{"compound": "FeTa5", "space_group": "P4/mmm, tetragonal", "method": "GGA-PBEsol", "c13 [GPa]": 165.7, "c33 [GPa]": 297.5, "c44 [GPa]": 73.07, "largest on-site spin moment [μB]": 0.805, "Poisson's ratio νH in the Hill approximation": 0.353, "aggregate compressional wave velocity VP [km s⁻¹]": 4.365}
{"compound": "FeMnS2", "space_group": "P-4m2, tetragonal", "method": "rVV10", "remark": "doubtful", "c13 [GPa]": 18.29, "c33 [GPa]": 32.36, "c44 [GPa]": 10.39, "largest on-site spin moment [μB]": 2.882, "Poisson's ratio νH in the Hill approximation": 0.240}
{"compound": "AsCaClZn", "space_group": "R-3m, rhombohedral", "method": "DFT-LDA", "c13 [GPa]": 29.74, "c33 [GPa]": 44.72, "c44 [GPa]": 24.78, "Poisson's ratio νH in the Hill approximation": 0.261}
{"compound": "Co2Ni", "space_group": "I41/amd, tetragonal", "method": "GGA-PBEsol", "c13 [GPa]": 194.5, "c33 [GPa]": 336.1, "c44 [GPa]": 174.4, "largest on-site spin moment [μB]": 1.680, "Poisson's ratio νH in the Hill approximation": 0.282, "aggregate compressional wave velocity VP [km s⁻¹]": 6.555}
{"compound": "F6Li2Ti", "space_group": "P-31m, trigonal", "method": "GGA-PBEsol", "c13 [GPa]": 39.97, "c33 [GPa]": 128.7, "c44 [GPa]": 42.75, "Poisson's ratio νH in the Hill approximation": 0.237}
{"compound": "F6GaHgTl", "space_group": "P312, trigonal", "method": "HISS", "c13 [GPa]": 19.06, "c33 [GPa]": 27.33, "c44 [GPa]": 9.44, "Poisson's ratio νH in the Hill approximation": 0.364}
{"compound": "BaLaTe2", "space_group": "R-3m, rhombohedral", "method": "GGA-PBEsol", "c13 [GPa]": 37.31, "c33 [GPa]": 64.14, "c44 [GPa]": 39.77, "Poisson's ratio νH in the Hill approximation": 0.280, "aggregate compressional wave velocity VP [km s⁻¹]": 3.548, "polycrystalline shear wave velocity [km s⁻¹]": 1.960}
{"compound": "HfMn2Pt9", "space_group": "P4/mmm, tetragonal", "method": "GGA-PBEsol", "c13 [GPa]": 199.2, "c33 [GPa]": 348.4, "c44 [GPa]": 123.3, "largest on-site spin moment [μB]": 3.796, "Poisson's ratio νH in the Hill approximation": 0.323}